- TiSn2Pt2Se10 (space group C2/m): OFR2 (remark: doubtful: it includes the strain energy of another functional's geometry) formation energy from the elements -0.57 eV/atom
- Al3W2C5 (space group R-3m): DFT (PBEsol) formation energy from the elements 0.24 eV/atom
- SnCd3Pb2S6 (space group P3m1): vdW-DF3-opt1 (remark: doubtful: it includes the strain energy of another functional's geometry) formation energy from the elements -0.63 eV/atom
- AlTi2 (space group Cmcm): MACE-MPA-0 (machine-learned potential) formation energy from the elements -0.29 eV/atom
- AgRb5O2Te (space group P4/mmm): r2SCAN meta-GGA formation energy from the elements -1.13 eV/atom
- C14H8Te2 (space group P21/c): r2SCAN+D3(BJ) formation energy from the elements 0.09 eV/atom
- Ga7Ag2LaCa2 (space group R-3m): SevenNet-0 (machine-learned potential) formation energy from the elements -0.43 eV/atom
- NiSr3O4 (space group R-3c): GAM (remark: doubtful: it includes the strain energy of another functional's geometry) formation energy from the elements -1.86 eV/atom